Formula	System	Theory	Remark	Result
anatase TiO2 supercell of 16 formula units with 1 In and 1 Ta substituting for Ti	lowest-energy configuration found, zero stress, space group Pmm2, ideal anatase axes a ≤ b	LDA	not checked against measurements; functionals disagree on whether it's polar; includes local shifts around the defects	mean polar displacement of Ti along a 0.000 Å; mean polar displacement of Ti along b 0.000 Å; mean polar displacement of Ti along c 0.001 Å; ionic polarization from formal charges 0.3 μC/cm²
perovskite cell of 8 CaTiO3 units with co-substitution of 1 Ti by In and 1 O by F	most stable configuration found, fully relaxed, P1 symmetry, pseudocubic a ≤ b ≤ c	PBEsol	not checked against measurements; functionals disagree on how polar it is; includes local shifts around the defects	mean polar displacement of Ti along a 0.032 Å; mean polar displacement of Ti along b 0.042 Å; mean polar displacement of Ti along c 0.052 Å
CaTiO3 (perovskite, 8 f.u.) with In-for-Ti substitution (×1) and interstitial H (×1)	most stable configuration found, fully relaxed, P1 symmetry, pseudocubic a ≤ b ≤ c	r2SCAN+rVV10	not checked against measurements; includes local shifts around the defects	mean polar displacement of Ti along a 0.013 Å; mean polar displacement of Ti along b 0.005 Å; mean polar displacement of Ti along c 0.095 Å
perovskite CaTiO3 with 1 La for Ca and 1 K for Ca in 8 formula units	lowest arrangement found, stress-free, space group R3, pseudocubic axes a ≤ b ≤ c	r2SCAN+rVV10	not checked against measurements; the perovskite cell's tilts and polarity may come from its cation order; includes local shifts around the defects	mean polar displacement of Ti along a 0.077 Å; mean polar displacement of Ti along b 0.077 Å; mean polar displacement of Ti along c 0.077 Å
16-formula-unit anatase TiO2 cell containing 1 substitutional Y_Ti and 1 interstitial Li_i	most stable configuration found, fully relaxed cell, P1 symmetry, ideal anatase axes with a ≤ b	r2SCAN+rVV10	not checked against measurements; includes local shifts around the defects	mean polar displacement of Ti along a 0.011 Å; mean polar displacement of Ti along b 0.009 Å; mean polar displacement of Ti along c 0.000 Å
perovskite BaTiO3 with 4 La for Ba and 4 Al for Ti in 8 formula units	one quasi-random cell, stress-free, space group Cc, pseudocubic axes a ≤ b ≤ c	PBEsol	not checked against measurements; includes local shifts around the defects	mean polar displacement of Ti along a 0.001 Å; mean polar displacement of Ti along b 0.001 Å; mean polar displacement of Ti along c 0.005 Å; ionic polarization from formal charges 0.8 μC/cm²
perovskite superlattice with SrTiO3 and SrZrO3 layered parallel to the (110) plane	layer thicknesses of 3 and 1 cation planes, no external stress, P21 phase, pseudocubic a ≤ b	r2SCAN+rVV10	not checked against measurements; omits the quantum motion that keeps real SrTiO3 non-polar	mean polar displacement of Ti along a 0.000 Å; mean polar displacement of Ti along b 0.000 Å; mean polar displacement of Ti along c 0.133 Å
perovskite-phase PbTiO3 with Zr occupying 1 of the Ti sites in 8 formula units	unstressed P4mm structure, pseudo-cubic axes ordered a ≤ b ≤ c	LDA	not checked against measurements; functionals give different forms of the perovskite cell; includes local shifts around the defects	mean polar displacement of Ti along a 0.000 Å; mean polar displacement of Ti along b 0.000 Å; mean polar displacement of Ti along c 0.293 Å